DFT results

orthorhombic K$_{2}$MgH$_{3}$F (Immm) | r2SCAN+D4 | calculated band-gap energy 4.14 eV
rhombohedral BiFeO3 (R3c), -3% biaxial strain in the (0001) plane, other dimensions held | LAK | calculated band-gap energy 2.21 eV